Simulation summary

ReIrCd2B2 [P-3m1] by r2SCAN+rVV10 -> net magnetic moment μ 0.00 μB/atom
Ce2H(NH2)N2 [Pm] by r2SCAN+rVV10 -> net magnetic moment μ 0.00 μB/atom
Sc6WO12 [R-3] by DFT (r2SCAN) -> net magnetic moment μ 0.00 μB/atom
trigonal Hf$_6$Hg$_4$C$_5$ [P-3m1] by DFT (r2SCAN) -> net magnetic moment μ 0.00 μB/atom
LuCs₃As₂ [No. 72] by DFT (r2SCAN) -> net magnetic moment μ 0.00 μB/atom
Na4WO5 [P-1] by DFT (r2SCAN) -> net magnetic moment μ 0.00 μB/atom
trigonal YCu$_2$InP$_2$ [P-3m1] by DFT (r2SCAN) -> net magnetic moment μ 0.00 μB/atom
BaAg [Pnma] by DFT (r2SCAN) -> net magnetic moment μ 0.00 μB/atom
WO3 [P63cm] by r2SCAN+rVV10 -> net magnetic moment μ 0.00 μB/atom
cubic LiBrO$_3$ [P2$_1$3] by DFT (r2SCAN) -> net magnetic moment μ 0.00 μB/atom
tetragonal Sc$_2$Rh$_5$B$_2$Sb [P4/mbm] by DFT (PBEsol) -> net magnetic moment μ 0.00 μB/atom
trigonal Cs$_2$Ba$_6$Pd [P-3m1] by r2SCAN+rVV10 -> net magnetic moment μ 0.10 μB/atom